Simulation summary

Calculations on tetragonal zirconia(101) grown on fcc platinum(111) with r2SCAN+rVV10 (remark: it rests on a soft mode; an idealized interface; this method failed its lab check) yield an inverse interface capacitance with relaxed ions of 0.4 m²/F and an added equivalent oxide thickness with relaxed ions of 0.1 Å.